Task: estimate the rev-vdW-DF2 result for the Co(CH₂CHCH₂)(CO)₃ adsorbate on the CoSi(100) slab with mixed Co–Si termination and a pre-existing adlayer of 2.6 N(CH₃)₂ units per nm² (1.56 nm² cell) (remark: an adsorbed state may be short-lived).
Answer: C–C bond length in the adsorbate 1.41 angstrom and maximum C-O bond length within the adsorbate 1.22 angstrom